ScIrSi (space group Pnma) was studied in r²SCAN, where its modulus of rigidity equals 98 GPa and its modulus of elasticity in tension equals 249 GPa.

NdSn4Sb4 (space group P-3m1) was studied in PBEsol, where its formation energy equals -0.25 eV atom⁻¹.

Within r²SCAN+rVV10, Pr3TiBi5 (space group P63/mcm) is found to have a modulus of rigidity of 30 GPa and a modulus of elasticity in tension of 78 GPa.

TaW3Ni (space group P4/nmm) was studied in PBE, where its formation energy equals -0.13 eV atom⁻¹.

Within r²SCAN, VIrSi (space group Pnma) (non-spin-polarized) is found to have a volume of 13.6 Å3/atom.

manganese selenite (space group Pnma) was studied in a study of an altermagnet's splitting in HSE06 (with r²SCAN+U's k-mesh correction) (remark: from a coarse k-mesh), where its HSE06 mean altermagnetic band splitting equals 0.014 eV.

Within HSE06, Cu2Si2PN5 (space group Cmc21) is found to have a computed E_gap of 3.47 eV.

Within r²SCAN, Na2AgFeF6 (space group P21/c) is found to have a maximum local magnetic moment of 4.01 μ_B, a μ_0M_s of 0.00 T and an E(lowest non-FM order) − E(FM) of -3 meV per magnetic atom.

Within r²SCAN+U, BeMn2O4 (space group Pnma) is found to have a formation energy of -2.28 eV atom⁻¹.

VF2 (space group Pa-3) was studied in r²SCAN+U+rVV10 (remark: the magnetic order is undecided), where its magnetic moment per atom equals 0.00 μB/atom.

TaOs3 (space group Pm-3m) was studied in r²SCAN, where its magnetic moment per atom equals 0.00 μB/atom.

CsBa3GeCl3 (space group Pm-3m) was studied in HSEsol, where its crystallographic density Dx equals 4.24 g/cc and its energy relative to competing phases equals 30 meV atom⁻¹.

Na3Be2Ge3As (space group Cmcm) was studied in r²SCAN+rVV10, where its crystallographic density Dx equals 3.46 g/cc, its energy relative to competing phases equals 46 meV atom⁻¹ and its crystal binding energy relative to isolated atoms equals 3.15 eV atom⁻¹.

Within r²SCAN+rVV10, ZrMn6Sn6 (space group P6/mmm) is found to have a formation energy of -0.18 eV atom⁻¹.

Within r²SCAN, Cs3TlPb4 (space group Cmcm) is found to have a crystallographic density Dx of 5.87 g/cc, an energy relative to competing phases of 12 meV atom⁻¹ and a crystal binding energy relative to isolated atoms of 2.24 eV atom⁻¹.

UZrN2 (space group I41/amd) was studied in r²SCAN (remark: the magnetic order is undecided), where its magnetic moment per atom equals 0.44 μB/atom.